According to DD-r2SCAN, a Si self-interstitial (Si_{i}) in alpha-quartz SiO2 (spin state with total moment 0 μB for defect charge +4 and 1 μB for defect charge +3, metastable form of the defect at charge +4) (remark: one charge is never the lowest (negative U); an unsure charge correction; one vibration describes it poorly; such values missed their lab check) has a Huang–Rhys factor for lattice relaxation after the charge-state change +3 → +4, evaluated in charge state +4 of 100, an effective vibrational energy ħΩ of the charge +4 state along the +4/+3 configuration coordinate of 32 meV, a Huang–Rhys factor for lattice relaxation after the charge-state change +4 → +3, evaluated in charge state +3 of 150, an effective vibrational energy ħΩ of the charge +3 state along the +4/+3 configuration coordinate of 18 meV and a luminescence band width at 0 K for capture of an electron by the defect with charge +4 of 0.51 eV.